Computed values

We ran HSE on V_O–2H complex near the interface of a-Al$_2$O$_3$ on a-InGaZnO$_4$ (depth in a-InGaZnO$_4$ = 0.7 Å, relative to interface 2) (remark: one site in one model; a lower structure may be missing; the passivant doesn't stay bonded at the defect; an unsure charge correction; its depth differs with its charge; includes a wider rearrangement of the stack; not checked against measurements) and found that its binding energy (positive if bound) relative to 2 separate atoms of interstitial H 4.7 Å into the amorphous InGaZnO4 (Fermi level at the VBM of amorphous InGaZnO4) is -0.21 eV, its binding energy (positive if bound) relative to 2 separate atoms of interstitial H 4.7 Å into the amorphous InGaZnO4 (Fermi level at mid-gap of amorphous InGaZnO4) is -0.21 eV and its binding energy (positive if bound) relative to 2 separate atoms of interstitial H 4.7 Å into the amorphous InGaZnO4 (Fermi level at the CBM of amorphous InGaZnO4) is -0.21 eV.